1. GaCu$_2$Rh in #123: MACE-MPA-0 (machine-learned potential) (remark: without LO-TO splitting) highest zone-center phonon frequency 214 cm⁻¹
2. ordered Sr$_{0.5}$Ca$_{0.5}$O in #123: AM05 volume 15.5 Å³ per atom
3. Hf2NbRh6Zn3 in Immm, -2.25% uniaxial strain along [010], other dimensions held: PBEsol+DMFT largest lasting moment of a d shell in the paramagnet 0.070 μB, largest instantaneous moment of a d shell 1.677 μB, mass enhancement of the quasiparticles 1.085
4. Mg3BiClI2 in Pm: PBEsol volume 36.5 Å³ per atom